Simulation summary

DFT-r2SCAN gives CuAuCdGeTe4 in I-4 (on the lattice of CuAuCdSiTe4) a mean nearest-neighbour distance of 2.608 Å and an average distance from the Ge site to its 4 nearest neighbors of 2.626 Å.

DFT-PBEsol predicts that Ni2CuZn5 in I4/mmm has a cell volume per atom of 12 Å^3/atom.

DFT (LDA) predicts that Be2C3 in Pnnm (remark: without LO-TO splitting) has a highest Γ-point phonon frequency of 1891 1/cm.

DFT-PBEsol predicts that Cu2ZrSTe2 in C2/m has a cell volume per atom of 23 Å^3/atom.

r2SCAN+SOC gives MnP-type platinum monosilicide (+1% uniaxial deformation along [001]) a mean density of states in a window of roughly ±0.2 eV centred on EF of 0.239 states/eV per atom, a strain energy of 1.022 meV/atom and a σ_uniaxial (tensile > 0) of 2.056 GPa.

r2SCAN+D3(BJ) predicts that 1T-hafnium(IV) selenide in P-3m1, trigonal (biaxial ε∥ = -3.6%, (0001) plane) (remark: without LO-TO splitting) has a highest Γ-point phonon frequency of 240 1/cm.

PBE0 predicts that In3AlN4 in P-43m, cubic (biaxial ε∥ = -1%, (001) plane) has a calculated energy gap of 2.2 eV.

DFT-PBEsol predicts that BaSrAl4O8 in P1, triclinic (remark: doubtful) has a hole eff. mass (directional harmonic avg.) of 8.946 m0.